Compound	experiment	Functional	Remark	Result
interface of In0.5Ga0.5As0.5P0.5 with In0.25Al0.75As0.375P0.625 (substrate: GaAs(001))	-	HSE06 with spin–orbit coupling	-	conduction band offset ΔEc (positive if lower in the first layer) 0.137 eV; valence band offset ΔEv (positive if lower in the second layer) 0.527 eV; theoretical bandgap of the first layer 1.32 eV; theoretical bandgap of the second layer 1.98 eV
Si0.5Ge0.5/Si on Si0.25Ge0.75(001)	the interface of Si with Si0.5Ge0.5: conduction band offset = 185 meV (Si0.5Ge0.5's edge is the higher, film, 298 K, strain-symmetrized superlattice, I-V transport), valence band offset = 360 meV (Si0.5Ge0.5's edge is the higher, film, strained, on unstrained Si (y = 0), error 60 meV, in situ x-ray photoemission)	HSE06 with spin–orbit coupling	-	conduction band offset ΔEc (positive if lower in the first layer) -0.438 eV; valence band offset ΔEv (positive if lower in the second layer) 0.240 eV; theoretical bandgap of the first layer 0.826 eV; theoretical bandgap of the second layer 0.627 eV
GaN/Al0.75Ga0.25N on Al0.3125Ga0.6875N(0001)	-	HSE06 with spin–orbit coupling	-	conduction band offset ΔEc (positive if lower in the first layer) 0.902 eV; theoretical bandgap of the first layer 3.27 eV; theoretical bandgap of the second layer 4.70 eV
InAs0.5625P0.4375/In0.5Al0.5As on InP(001)	-	HSE06 with spin–orbit coupling	-	conduction band offset ΔEc (positive if lower in the first layer) 0.487 eV; valence band offset ΔEv (positive if lower in the second layer) 0.176 eV; theoretical bandgap of the first layer 0.767 eV; theoretical bandgap of the second layer 1.43 eV
interface of In0.1875Ga0.8125As0.6875Sb0.3125 with In0.125Al0.625Ga0.25As0.625Sb0.375 (substrate: InP(001))	-	HSE06 with spin–orbit coupling	-	conduction band offset ΔEc (positive if lower in the first layer) 0.694 eV; valence band offset ΔEv (positive if lower in the second layer) 0.217 eV; theoretical bandgap of the first layer 0.569 eV; theoretical bandgap of the second layer 1.48 eV
Al0.75Ga0.25As0.375P0.625/MgS on GaAs(110)	-	HSE06 with spin–orbit coupling	this method failed a lab check: barrier for electrons	conduction band offset ΔEc (positive if lower in the first layer) 0.300 eV
interface of Ga0.5In0.5As with Ga0.5Al0.5As (substrate: AlAs(001))	-	HSE06 with spin–orbit coupling	-	conduction band offset ΔEc (positive if lower in the first layer) 0.722 eV; valence band offset ΔEv (positive if lower in the second layer) 0.456 eV; theoretical bandgap of the first layer 0.767 eV; theoretical bandgap of the second layer 1.94 eV
interface of In0.125Al0.6875Ga0.1875N with Ga0.75In0.25N (substrate: GaN(0001))	-	HSE06 with spin–orbit coupling	-	conduction band offset ΔEc (positive if lower in the first layer) -1.01 eV; theoretical bandgap of the second layer 2.30 eV
AlAs0.1875P0.625Sb0.1875/GaP on GaP(110)	-	HSE06 with spin–orbit coupling	-	conduction band offset ΔEc (positive if lower in the first layer) 0.847 eV; valence band offset ΔEv (positive if lower in the second layer) 0.317 eV; theoretical bandgap of the first layer 1.06 eV; theoretical bandgap of the second layer 2.22 eV
interface of InAs with AlSb0.0625As0.9375 (substrate: InP(001))	-	HSE06 with spin–orbit coupling	-	conduction band offset ΔEc (positive if lower in the first layer) 0.803 eV; valence band offset ΔEv (positive if lower in the second layer) 0.437 eV; theoretical bandgap of the first layer 0.319 eV; theoretical bandgap of the second layer 1.56 eV
interface of Ga0.25In0.75As with AlAs (substrate: In0.3Ga0.7As(001))	-	HSE06 with spin–orbit coupling	-	conduction band offset ΔEc (positive if lower in the first layer) 0.719 eV; valence band offset ΔEv (positive if lower in the second layer) 0.621 eV; theoretical bandgap of the first layer 0.467 eV; theoretical bandgap of the second layer 1.81 eV
interface of In0.4375Ga0.5625As0.375Sb0.625 with Al0.8125In0.1875As (substrate: In0.625Al0.375As(001))	-	HSE06 with spin–orbit coupling	-	conduction band offset ΔEc (positive if lower in the first layer) 0.393 eV; valence band offset ΔEv (positive if lower in the second layer) 0.962 eV; theoretical bandgap of the first layer 0.328 eV; theoretical bandgap of the second layer 1.68 eV